DFT results

According to DFT (PBE), indium lithium sulfide (InLiS) (P4/mmm) has an elastic Debye temperature θ_D of 252.3 K.
According to SevenNet-l3i5 (machine-learned potential), sodium gold rhenium oxide (NaAuRe₂O₈) (I4̄) has an atomic volume of 14.9 Å³/atom.
According to GW (G0W0 from PBE), Sc3InN4 (Cmmm) has a calculated minimum vertical band gap of 1.671 eV.
According to LAK, potassium silver bromide (KAgBr₃) (R3c) has a calculated energy band gap of 0.00 eV.
According to PBE+D3(BJ), SnSSe (P3̄m1) has an elastic constant C33 of 30.35 GPa and an elastic constant C44 of 11.17 GPa.
According to PBE+D3(BJ), body-centered cubic Li (initial structure: BCC) (remark: doubtful: it includes the strain energy of another functional's geometry) has a total energy with respect to the face-centered cubic phase of 6.38 meV per atom.
According to PBE+D3(BJ), wurtzite ZnTe (P6₃mc) (+1% (0001) biaxial strain) has an energy difference ΔE with respect to the unstrained lattice of 1.849 meV per atom and an average of the two in-plane principal stresses (tension taken as positive) of 1.028 GPa.
At the PET-OMAD-S (machine-learned potential) level, Ag₆PAs (P4/mmm) shows an elastic constant C44 of 32.31 GPa.
At the PET-MAD-S 1.6 (machine-learned potential) level, hafnium nitride (Hf₂N) (P4₂/mnm) (+0.75% (001) biaxial strain) shows an energy difference ΔE with respect to the unstrained lattice of 2.098 meV per atom and an average of the two in-plane principal stresses (tension taken as positive) of 2.905 GPa.
At the LAK level, BeSeO4 (I-4) (on the lattice of BeSO4) shows a calculated energy band gap of 5.23 eV.
At the GLLB-SC level, Sr₂BN₂Cl (R3̄m) (remark: doubtful) shows a hole effective mass (harmonic mean over directions) of 5.989 m0.
According to DFT (PBE), GaTaC2 (P63mc) has an atomic volume of 13.5 Å³/atom.
According to DFT (PBEsol), willemite-II Si₃N₄ has a static dielectric constant κ of 9.6. As measured, Si3N4 (amorphous) has a static permittivity of 7.5.
According to DFT (PBEsol), aluminum gallium arsenide (AlGaAs₂) (P4̄m2) (-1.6% (001) biaxial strain) has a cell parameter a of 3.951 Å, a lattice parameter c of 17.23 Å, a mass per unit volume of 4.566 g cm⁻³, an average nearest-neighbor distance ⟨d_NN⟩ of 2.442 Å, a minimum first-shell coordination distance d_min of Ga of 2.438 Å and a first-shell Ga bond distance (max.) of 2.441 Å.
At the DFT (PBEsol) level, an atomically thin sheet of iron sulfide (FeS) shows a min. optical phonon freq. at Γ (imag. as negative) of 261.2 1/cm.
At the DFT (LDA) level, magnesium zinc oxide (Mg₂ZnO₃) (P3m1) (ordered, space group P3m1, 33% unlike pairs) shows an atomic volume of 11.5 Å³/atom.